Simulation summary

Compound & Space group & System & Theory & Cubic anharmonicity of the forces at classical thermal amplitudes as a percentage of the harmonic term & 100 × τ$_{4ph}$⁻¹/τ$_{total}$⁻¹ for heat-carrying modes & Coherence contribution to lattice thermal conductivity in percent \\
\hline
KCr3Se3 & P63/m & at 300 K & r²SCAN & 21 & 15 & 5 \\